First-principles data

Q: What does DFT-HSE06 give for a tellurium dopant on an oxygen site (Te_O) in monoclinic HfO₂ in #14 (O site surrounded by 4 Hf atoms averaging 2.20 Å away, m_tot(q = +5) = 1 μB, m_tot(q = +4) = 0 μB, q = +4 not in its ground-state configuration) (remark: it has rearranged away from the named sites; one charge is never the lowest (negative U); an unsure charge correction; such values missed their lab check)?
A: The relaxation energy (charge +5, from the geometry of charge +4) is 0.88 eV, the Huang Rhys factor (charge +5, from the geometry of charge +4) is 30, the effective phonon energy (charge +5, along the +5/+4 configuration coordinate) is 22 meV, the relaxation energy (charge +4, from the geometry of charge +5) is 0.94 eV, the Huang Rhys factor (charge +4, from the geometry of charge +5) is 32 and the effective phonon energy (charge +4, along the +5/+4 configuration coordinate) is 23 meV.

Task: estimate the DFT-HSE06 result for interstitial iron (Feᵢ) in quartz (SiO₂) in #154 (total spin moment of 3 μB in the +1 charge state and 4 μB in the 0 charge state, with a metastable structure in the 0 charge state) (remark: from an extrapolated curve; such values missed their lab check).
Answer: relaxation energy (charge 0, from the geometry of charge +1) 2.21 eV and Huang Rhys factor (charge 0, from the geometry of charge +1) 66

Q: What does DFT-r2SCAN give for a missing nitrogen atom next to a missing silicon atom (v_N–v_Si) in β-Si₃N₄ in #176 (N site surrounded by 3 Si atoms averaging 1.74 Å away, m_tot(q = -1) = 0 μB, m_tot(q = -2) = 1 μB, q = -2 not in its ground-state configuration) (remark: one charge is never the lowest (negative U); such values missed their lab check)?
A: The relaxation energy (charge -2, from the geometry of charge -1) is 3.07 eV.